PBE predicts that Si2GeO6 (space group C2) (+0.8% isotropic strain within the (010) plane) has an E_strained − E_unstrained of 0.569 meV/atom and an average in-plane normal stress (+ tensile, − compressive) of 0.823 GPa. PET-MAD-S 1.6 (machine-learned potential) gives Zn2Si (space group Fd-3m) an E_f of 0.4 eV/atom. LDA gives hexagonal NiS a lowest optical-branch frequency at the BZ center (negative for an imaginary mode) of 101.8 cm^-1. PBE gives CoPdNi2Ge4 (space group Pm) (-3.6% biaxial strain in the (001) plane) a mean density of states in a window of roughly ±0.2 eV centred on EF of 0.341 states/eV per atom. PBEsol gives Ca3FeN3 (space group P63/m) a volume of 15 Å³ per atom. HSE06 gives CsSrBr3 (space group Pnma) a calculated energy gap of 5.9 eV. r2SCAN gives In2GaAl3N6 (space group P3m1) a lowest optical-branch frequency at the BZ center (negative for an imaginary mode) of 59.34 cm^-1, a relative permittivity εr (electronic contribution, averaged over directions) of 5.385 and an orientationally averaged refractive index in the long-wavelength limit of 2.320. LDA gives α-PbO (space group P4/nmm) (under biaxial strain of -1.5% in the (001) plane, other dimensions fixed) (remark: without LO-TO splitting) a highest optical phonon frequency at Γ of 468 cm^-1.